{"compound": "orthorhombic Sn2SiGeO8", "space_group": "#71", "method": "DFT (PBEsol)", "bulk modulus B_0 [GPa]": 225}
{"compound": "zincblende boron antimonide (110) surface", "system": "7.4 Å thin film", "method": "r2SCAN meta-GGA", "ionization potential [eV]": 4.92}